Simulation summary

Sc2TeS2 (space group No. 71), (0 1 1) slab, S-terminated, with Sc beneath, from the bulk band edges | r²SCAN+rVV10 | ionisation energy: 5.61 eV